Computed values

Formula  System  Functional  Remark  Result
hydroxyl-covered monoclinic HfO2(-111) with OH densities of 2.3 nm⁻² (terminal) and 2.3 nm⁻² (bridging)  C atom (in C5H7O2; bonded to O and 2 C; one of 2 alike) of reacted acetylacetone (enol) (split into C5H7O2 (on Hf) and H (on O)), surface concentration Γ = 0.76 nm⁻²  HSE06 ΔSCF on r2SCAN+rVV10 geometries  not checked against measurements; other products may be lower; less sure, as electrons probably drifted into a level that the hole pulls down  C 1s core-level shift (CLS) vs. C bonded to O and 2 C in gas-phase Hacac (C–O 1.25 Å, C–C 1.43–1.50 Å) -0.59 eV
bare cubic TaN(100), distorted  C atom (bonded to 2 H and 2 C; 2.7 Å above the adsorbate-free surface's top heavy atom) of intact adsorbed Ru(EtCp)2, coverage 0.65 per nm²  PBEsol ΔSCF on r2SCAN+rVV10 geometries  not checked against measurements; the thin slab distorts; the surface is metastable, as it has a lower form; a lower magnetic state wasn't used; partly dissociated, with a bond stretched by over 18%; the slab is probably too thin, so it may be 0.4 eV off; a bond of the surface opens  core-level C 1s binding-energy shift (relative to C bonded to 2 H and 2 C in gaseous Ru(EtCp)2, after adding the adsorbate-free surface's work function) -1.51 eV
bare GaN(10-10)  C atom (in C6H16NSi; bonded to H, 2 C and N; one of 2 alike) of reacted SiH3(NiPr2) (split into C6H16NSi (on Ga and N) and H (on Ga)), coverage 1.01 per nm²  HSE06 ΔSCF on r2SCAN+rVV10 geometries  not checked against measurements; other products may be lower  core-level C 1s binding-energy shift (relative to C bonded to H, N and 2 C in gaseous SiH3(NiPr2)) 0.06 eV
bare Co(0001) surface  C atom (in C4H9S; bonded to 2 H and 2 C; one of 2 alike) of reacted BuSH (split into C4H9S (on Co) and H (on Co)), surface concentration Γ = 1.19 nm⁻²  RPBE ΔSCF on r2SCAN+rVV10 geometries  not checked against measurements; other products may be lower; the hole is probably overscreened in this small cell  core-level C 1s binding-energy shift (relative to C bonded to 2 H and 2 C in gaseous BuSH, the lower in binding energy of 2 such, after adding the adsorbate-free surface's work function) -1.16 eV
bare Mo(110) surface  C atom (bonded to 3 H and N; one of 4 alike) of intact adsorbed W(NtBu)2(NMe2)2, surface concentration Γ = 0.65 nm⁻²  PBEsol ΔSCF on r2SCAN+rVV10 geometries  not checked against measurements; partly dissociated, with a bond stretched by over 18%; at best metastable, as a reacted form is lower  core-level C 1s binding-energy shift (relative to C bonded to 3 H and N in gaseous W(NtBu)2(NMe2)2, after adding the adsorbate-free surface's work function) -0.89 eV
bare Ru(0001)  C atom (in C13H17HfO; bonded to H, 2 C and Hf, and to Ru of the surface; one of 2 alike) of reacted Hf(MeCp)2Me(OMe) (split into C13H17HfO (on Ru) and CH3 (on Ru)), coverage 0.63 per nm²  RPBE ΔSCF on r2SCAN+rVV10 geometries  not checked against measurements; other products may be lower  core-level C 1s binding-energy shift (relative to C bonded to H, 2 C and Hf in gaseous Hf(MeCp)2Me(OMe), a mean over 4 such atoms, after adding the adsorbate-free surface's work function) -0.34 eV
hydroxylated monoclinic ZrO2(-111) surface (4.5 bridging OH/nm²)  C atom (bonded to H and 3 F) of intact adsorbed CHF3, surface concentration Γ = 0.75 nm⁻²  HSE06 ΔSCF on r2SCAN+rVV10 geometries  not checked against measurements; less sure, as electrons probably drifted into a level that the hole pulls down  C 1s XPS peak shift on the binding-energy scale (zero at C bonded to H and 3 F in gas-phase CHF3) -1.43 eV
bare Si(111), with adatoms and rest atoms (2×2)  C atom (bonded to 3 H and C) of intact adsorbed EtSH, coverage 0.65 per nm²  PBEsol ΔSCF on r2SCAN+rVV10 geometries  not checked against measurements; the real surface's full reconstruction is left out; at best metastable, as a reacted form is lower  C 1s binding energy shift relative to C bonded to 3 H and C in gas-phase ethanethiol -0.48 eV
hydroxyl-terminated hexagonal La2O3(0001) with a surface OH density of 10.0 nm⁻²  C atom (in CHO2; bonded to H and 2 O) of the adsorbed product of the step OH* + HCOOH → O2CH* + H2O, surface concentration Γ = 0.83 nm⁻²  PBEsol ΔSCF on r2SCAN+rVV10 geometries  not checked against measurements; one of several forms of this termination; the surface is metastable, as it has a lower form; the product may have lower forms; a little less sure, as it converged slowly  C 1s XPS peak shift on the binding-energy scale (zero at C bonded to H and 2 O in gas-phase HCOOH) -3.13 eV
amorphous Si2N2O slab with 1.7 NH2/nm², 3.4 OH/nm² and 3.4 NH/nm² on its surface  C atom (bonded to 3 F and C; one of 2 alike) of intact adsorbed hexafluoroacetylacetone (enol), surface concentration Γ = 0.85 nm⁻²  HSE06 ΔSCF on r2SCAN+rVV10 geometries  not checked against measurements; one small patch, and a learned potential made the glass; the surface is metastable, as it has a lower form; at best metastable, as a reacted form is lower  core-level shift of C 1s with respect to the C bonded to 3 F and C in gaseous hexafluoroacetylacetone, averaged over 2 such atoms -1.56 eV
bare β-Si3N4(0001)  C atom (in C2H5; bonded to 2 H and C, and to Si of the surface; one of 3 alike) of reacted AlEt3 (split into Al (on N) and 3 × C2H5 (on Si)), coverage 0.67 per nm²  r2SCAN ΔSCF on r2SCAN+rVV10 geometries  not checked against measurements; the surface is metastable, as it has a lower form; other products may be lower  carbon 1s core-electron binding energy shift (ΔCEBE) from C bonded to 2 H, C and Al in an isolated Al(C₂H₅)₃ molecule 0.32 eV; initial-state part of the C 1s binding-energy shift relative to C bonded to 2 H, C and Al in gaseous AlEt3 1.53 eV; ΔEFS, final-state C 1s shift relative to C with 2 H, C and Al neighbours in free triethylaluminium -1.21 eV
bare alpha-quartz SiO2 (0001) with a siloxane (Si–O–Si) bridged termination  C atom (in C3H8N; bonded to 2 H, C and N) of the adsorbed product of the step Hf(NEtMe)4 → Hf(NEtMe)3* + NEtMe*, surface concentration Γ = 0.70 nm⁻²  r2SCAN ΔSCF on r2SCAN+rVV10 geometries  not checked against measurements; the product may have lower forms  C 1s CLS relative to C bonded to 2 H, one N and one C in an isolated Hf(NEtMe)4 molecule 0.79 eV; ΔBE_initial(C 1s) vs. C bonded to 2 H, N and C in gaseous Hf(NEtMe)4 1.65 eV; core-hole screening contribution to the C 1s BE shift, referenced to C bonded to 2 H, N and C in gaseous tetrakis(ethylmethylamino)hafnium -0.86 eV